DFT results

compound; system; functional; remark; result
gaseous ScH2(NH2); name: amidodihydridoscandium; ωB97M-V//ωB97X-D3(BJ); -; "energy of the rearranged cation relative to the cation at the neutral geometry -2.96 eV; ΔE_relax (anion, neutral geometry → anion geometry) -0.17 eV"
3C-SiC; substitutional Ca on the Si site; DD-RSH-CAM; -; "dNN(Ca–C) at q = -1 2.22 Å; magnitude of the Ca displacement from its lattice site for defect charge -1 0.17 Å; dNN(Ca–C) at q = -2 2.21 Å; magnitude of the Ca displacement from its lattice site for defect charge -2 0.01 Å"
anatase TiO2 with 4 Ta for Ti and 1 Ti vacancy in 16 formula units; lowest arrangement found, stress-free; DFT (PBEsol); "the same calculation in r2SCAN+rVV10 missed its lab check; the rutile cell can't hold a distortion that may lower it; these methods wrongly put other TiO2 phases below rutile"; ΔE_tot w.r.t. the rutile-type phase -29.3 meV per formula unit
α-GaN; Ir in an interstitial position, μ_tot(q = +3) = 0 μB, μ_tot(q = +2) = 1 μB, q = +2 in a metastable atomic configuration; HISS; "one charge is never the lowest (negative U); the carrier changes its orbital on the way; from an extrapolated curve; such barriers missed their lab check, and real ones can be far lower"; classical thermal barrier for electron capture from the 1D configuration-coordinate model, starting charge state +3 0.22 eV
the gas-phase ion-pair formation e⁻ + Fe(CO)3(NH3) → Fe(CO)3⁻ + NH3⁺ + e⁻; -; ωB97M-V//ωB97X-D3(BJ); "not checked against measurements; a ground state's spin is unsure"; thermochemical threshold at 0 K 9.97 eV
thermal ALD of CoAl on Al/Co-terminated CoAl(110) from CoCl2, then Al(CH3)3; doses: 10 Pa for 2 s then 100 Pa for 10 s, with 5 s purges; a mean-field microkinetic model on r2SCAN+rVV10//rev-vdW-DF2 (worse than guessing on published processes); "this model missed its lab check; growth from the precursor alone may be false; the slab's lower magnetic state isn't used; no growth of CoAl, with solid C favoured; that may be false, as this functional puts deposition too far uphill"; "net number of Al atoms deposited per unit area per cycle at 100 °C 0.00 atoms/nm²; net number of Co atoms deposited per unit area per cycle at 100 °C 0.00 atoms/nm²; net number of Al atoms deposited per unit area per cycle at 200 °C 0.00 atoms/nm²; net number of Co atoms deposited per unit area per cycle at 200 °C 0.00 atoms/nm²"
P segregated to the coincidence interface between Mo(110) and TiN(001); areal solute density 1/0.84 nm⁻², commensurate 12:10 surface cells, θ = 26.2°, ε(TiN) = -1.9%, -4.1%; r2SCAN meta-GGA; "this method missed its lab check; an idealized interface, with no sites tried inside the TiN; the fracture surfaces are metastable"; "Rice-Wang change in work of separation per solute atom, solute on the Mo fracture surface (negative if embrittling) -0.79 eV; W_sep(segregated) − W_sep(clean), solute on the Mo free surface -0.15 J/m2"
ZrO2 (polar orthorhombic, No. 29) doped with Y on 3.12% of cation sites and F on 1.56% of anion sites; zero stress, one Zr31YO63F SQS supercell, coherent switching, oxygen moving across the cation planes, Pbcm pathway; r2SCAN meta-GGA; "the same calculation in r2SCAN+rVV10 missed its lab check; real films switch at far lower fields"; "intrinsic coercive field for forward switching, from the steepest slope of the energy path 14.4 MV/cm; Ec,int from the path's maximum slope, backward direction 14.5 MV/cm"
aqueous oxidation of the Si-H bond of Si(OSiH3)3-H (a cluster model of silicon's native oxide) by H2O2 with H3O⁺; 3 extra explicit H2O, preassociated etchant at 1 mol/L, multistep oxidation; B3LYP-D4/C-PCM; this method missed its lab check; G(top) − G(bottom) at 25 °C for the two points that set the ωB97M-V barrier 116.7 kJ/mol
hydroxylated rutile SnO2(110), with 4.7 terminal OH and 4.7 bridging OH per nm², after replacing 7.0 OH per nm² by Cl; reaction OH(surface) + HCl(g) → Cl(surface) + H2O(g), 1.29 nm² surface cell; r2SCAN+rVV10; "not checked against measurements; sensitive to the slab's thickness"; "average reaction energy from zero to this coverage -0.12 eV; avg. reaction energy, initial coverage 4.7 nm⁻², final coverage as stated 0.21 eV"
amorphous In-Ga-Zn-O (In:Ga:Zn = 4:2:3); Zn atom (bonded to 4 O at 1.91 to 2.00 Å), melt-quench model no. 4, without defects; HSE06 on r2SCAN geometries; "such values missed their lab check; a learned potential made the glass"; nuclear quadrupole coupling constant C_Q of ⁶⁷Zn -18.5 MHz
gaseous Pd(MeCp)2; -; ωB97M-V//PBE0-D3(BJ); a ground state's spin is unsure; singlet energy relative to the triplet 1.9 kJ/mol
two-atom system of uncharged Mg and Ir in free space; most stable electronic state found, E = 0 for the dissociated atoms; scalar-relativistic Hartree-Fock; "not checked against measurements; lacks spin-orbit coupling, which matters here"; "energy relative to the separated atoms at R = 1.5 Å 14.16 eV; energy relative to the separated atoms at R = 1.6 Å 9.670 eV; energy relative to the separated atoms at R = 1.8 Å 4.366 eV; energy relative to the separated atoms at R = 2 Å 1.641 eV; energy relative to the separated atoms at R = 2.2 Å 0.315 eV"
Hf0.5Zr0.5O2 in the tetragonal P42/nmc phase with 12.5% lanthanum and 6.25% tungsten substitution on the cation sublattice; fully relaxed, single Hf13Zr13La4W2O64 SQS; r2SCAN+rVV10; the tetragonal cell is distorted, and is tetragonal only on average; "effective coordination number of lanthanum 7.6; average first-shell bond length of La 2.431 Å; effective coordination number of hafnium 6.0; average first-shell bond length of Hf 2.102 Å; effective coordination number of zirconium 6.6; average first-shell bond length of Zr 2.157 Å"
polar orthorhombic Pca21 phase of ZrO2 in which yttrium replaces 6.25% of the cations, filling consecutive cation planes normal to c one at a time, and 1.56% of the oxygen atoms are removed for charge balance; 0 GPa, relaxed Zr30Y2O63 supercell, single domain, 1-axis on the long axis, 3-axis on the polarization vector as defined from cubic fluorite; DFT (PBEsol); not checked against measurements; "elastic stiffness constant C44 69 GPa; elastic stiffness constant C55 67 GPa; elastic stiffness constant C66 99 GPa"
clean (110) facet of W; "reaction Ta(NtBu)(NMe2)3 → Ta(NtBu)(NMe2)2* + NMe2* (Ta(NtBu)(NMe2)3 = (tert-butylimido)tris(dimethylamido)tantalum) at a full inhibitor layer of aniline (bound by aniline → C6H6N* + ½ H2; 2.0 per nm²), 1.48 nm² supercell"; r2SCAN+rVV10; not checked against measurements; "transition-state energy relative to the separated reactants -0.58 eV; Ea from the adsorbed state 0.57 eV; inhibitor-induced shift in transition-state energy (inhibited minus uninhibited surface, each at its best site) 3.74 eV; reaction energy to the adsorbed products, relative to the separated reactants -1.33 eV"
the reaction SiI3* → SiI2* + I* on Ni-terminated δ-Ni2Si(100) (axes b < a < c); -; RPBE//rev-vdW-DF2; no saddle was found on the path; barrier along the proposed path, relative to the adsorbed reactant 0.00 eV
non-crystalline InGaZnO4 formed by cooling at 270 kelvin per picosecond; "Zn atom (neighbours O at 1.91, 1.97, 1.98, 2.16 and 2.47 Å; nearest metal In at 2.99 Å), melt-quench model no. 1, without defects"; r2SCAN meta-GGA; "not checked against measurements; a learned potential made the glass"; initial-state Zn 1s core-level binding energy shift relative to the Zn average in the defect-free film 0.27 eV
gaseous GaCl2(OCH2CF3)⁻; doublet, anion of: dichloro(2,2,2-trifluoroethoxo)gallium; ωB97X-D3(BJ); -; "Hirshfeld atomic charge of Ga 0.23 e; Hirshfeld (stockholder) charge of each Cl atom -0.37 e; Hirshfeld charge on the 2,2,2-trifluoroethoxo ligand -0.48 e; integrated spin density on the Ga atom (Hirshfeld partitioning) 0.73; spin population (Hirshfeld) of each chlorine atom 0.10; Hirshfeld spin population on the 2,2,2-trifluoroethoxo ligand 0.06"
Cl atom transfer from adsorbed SiCl3CH3 to the Si-terminated Mo3Si(110) surface, leaving SiCl2CH3*; -; rev-vdW-DF2; -; "stretched Si-Cl bond length in the TS geometry (bond breaking) 2.24 Å; modulus of the imaginary harmonic frequency of the transition structure on a rigid slab 54 cm⁻¹; net QTAIM charge on the adsorbate in the transition state -0.31 e; ZPE correction to the forward barrier -0.03 eV"
rutile cell of 8 TiO2 formula units in which hafnium replaces 5 of the titanium atoms; one SQS supercell, lattice relaxed at 0 GPa, space group Imm2, axes as in ideal rutile with a ≤ b; r2SCAN+rVV10; "this method missed its lab check; the cell is polar, so this may be a frozen ferroelectric's response; undoped rutile TiO2 comes out much too soft"; "soft-mode frequency along the a axis 196 cm⁻¹; wavenumber of the soft transverse optical phonon polarised along b 196 cm⁻¹; soft-mode frequency ωs in the c direction 252 cm⁻¹; soft-mode fraction of the ionic dielectric tensor component ε_ion,aa 0.45; soft-mode fraction of the ionic dielectric constant along b 0.45; soft-mode fraction of the ionic dielectric constant along c 0.68"
two-atom system of uncharged Mg and Cr in free space; lowest state found, E_int/Vnn, with Vnn the nuclear repulsion energy; scalar-relativistic r2SCAN; not checked against measurements; "screening function φ(0.15 Å) 0.362; screening function φ(0.2 Å) 0.275; screening function φ(0.25 Å) 0.216; screening function φ(0.3 Å) 0.177; screening function φ(0.35 Å) 0.142; screening function φ(0.4 Å) 0.113"
electron ionization of gaseous Bi(SH)2 with neutral loss of Bi(SH) to leave SH⁺ and 2 free electrons; -; B2GP-PLYP-D3(BJ)//ωB97X-D3(BJ); not checked against measurements; thermochemical threshold at 0 K 12.27 eV
surface reaction CHCCCHCHC_ads → CCHCHC_ads + CHC_ads over Ir(211); -; rev-vdW-DF2; -; "breaking C–C bond length in the transition state 1.76 Å; modulus of the imaginary harmonic frequency of the transition structure on a rigid slab 273 cm⁻¹; net QTAIM charge on the adsorbate in the transition state -0.95 e; ZPE correction to the forward barrier -0.08 eV"